Calculated properties

Compound, System, Method, Remark, ΔE_ads (negative means binding) [eV]
C2H4 adsorption complex on clean W(110), "molecular adsorbate, areal density 0.88 nm⁻²", r2SCAN+rVV10, this method missed its lab check, -2.22